{"formula": "La2Pd3ZnGe4", "sg": "C222", "case": "Sn substituting for Ge (site 2 of 3), 1 in 12", "xc": "GGA-PBEsol", "substitution energy [eV]": 0.28}
{"formula": "Mg2TaN3", "sg": "C2/m", "case": "Mo substituting for Ta, 1 in 6", "xc": "r²SCAN", "substitution energy [eV]": 3.12}
{"formula": "Au₃Cu", "sg": "Pmmn", "case": "Hg_Au center (site 2 of 2), 1 out of 24", "xc": "SevenNet-l3i5 (machine-learned potential)", "substitution energy [eV]": 0.30}
{"formula": "RbYIn₂Cl₆", "sg": "R3", "case": "Br_Cl center (site 2 of 2), 1 out of 24", "xc": "GGA-PBEsol", "substitution energy [eV]": 0.36}